* Ba4Ag2Ga (R-3m), neutral v_Ga center, 28-atom host supercell: PBEsol density of states within about 0.4 eV of the Fermi level 0.843 states/eV per atom
* (110) TiMnFePt surface (F-43m), 4.2 Å thick: PBEsol+SOC (remark: doubtful) computed band gap 0.00 eV
* HfSeH2 (R3m), neutral v_H center (site 1 of 2), 32-atom host supercell: LDA (remark: doubtful) net spin moment of the cell 0.059 μB, largest spin moment on one atom 0.010 μB
* (110) RuCoCuAl surface (F-43m), 8.2 Å thick: r2SCAN magnetic moment 0.61 μB per atom
* MnPd5Bi (P4/mmm), neutral Mn_Bi center, relative to the pure elements, supercell of 28 atoms: SOGGA (remark: doubtful: it includes the strain energy of another functional's geometry) formation energy 2.04 eV
* NaAgO (Cmme), neutral Ag interstitial, 24-atom cell: PBEsol computed widest gap near the Fermi level 0.589 eV, computed gap between filled and empty levels 0.000 eV
* Au13Cu3 (Amm2), Pt substituting for Au (site 4 of 7), 1 in 26: MACE-MPA-0 (machine-learned potential) substitution energy 0.05 eV
* Ti2Mo2Rh (I4/mmm), Mn_Mo center, 1/10 substitution: HSE06 density of states within about 0.4 eV of the Fermi level 0.362 states/eV per atom
* (100) Pd5Ag4 surface (I4/mmm), 16.8 Å thick: HSE06 work function 4.47 eV
* α-Si3N4 (P31c), Pd substituting for Si (site 1 of 2), 1 in 12: vdW-DF (remark: doubtful: it includes the strain energy of another functional's geometry) substitution energy 7.57 eV
* rock-salt scandium phosphide (Fm-3m), S_P center, 1/27 substitution: SevenNet-0 (machine-learned potential) substitution energy -1.13 eV
* LiScPdGe (F-43m), Lu substituting for Sc, 25% Lu: HSE06 computed widest gap near the Fermi level 0.730 eV, computed gap between filled and empty levels 0.730 eV
* TiVO3 (P2_1/m): r2SCAN volume 10.2 Å³ per atom
* (110) Sc2RhZn surface (P4/mmm), 9.1 Å thick: PBEsol surface energy 1.46 J/m²
* In5Sn (R32): r2SCAN (remark: doubtful: it relaxed to a cell whose proportions differ from the given one's by over 8%; without LO-TO splitting) highest zone-center phonon 98 cm⁻¹
* (100) CrCu8 surface (I4/mmm), 7.6 Å thick: HSE06 (remark: doubtful) density of states within about 0.2 eV of the Fermi level 0.302 states/eV per atom, spin polarisation near the Fermi level -7.73 %
* (100) LaAuAgGe2 surface (I-4m2), 8.7 Å thick: r2SCAN+SOC density of states within about 0.2 eV of the Fermi level 0.463 states/eV per atom
* PrFe2Si2 (I4/mmm), (101) surface, 7.3 Å film: MS0 (remark: doubtful) work function 4.54 eV
* Ti2Mn2Co2SnGe (P-4m2): PBEsol energy of mixing from TiMnCoGe and TiMnCoSn in the F-43m structure 17.69 meV/atom
* (11-20) Rh4Co surface (R-3m), 4.0 Å thick: r2SCAN+rVV10 (remark: doubtful: it includes the strain energy of another functional's geometry) surface energy 2.80 J/m²
* LaRh6Si4 (P-6m2), Ga_Si center (8-fold site), 1/12 substitution: PET-OMAD-S (machine-learned potential) substitution energy 0.84 eV
* FeCo2Al8 (Immm), neutral v_Al center (11-fold site), 33-atom host supercell: MVS (remark: not the ground state) density of states within about 0.4 eV of the Fermi level 0.296 states/eV per atom, spin polarisation near the Fermi level -6.61 %, net spin moment of the cell 4.689 μB, largest spin moment on one atom 2.460 μB
* Hf2TiTe6 (C2/m): optB88-vdW density of states within about 0.2 eV of the Fermi level 0.312 states/eV per atom
* scheelite-type barium tungstate (I4_1/a), Cu_W center, 25% Cu doping: PBEsol+SOC net spin moment of the cell 4.983 μB, largest spin moment on one atom 1.070 μB, largest orbital moment on one atom, in size 0.052 μB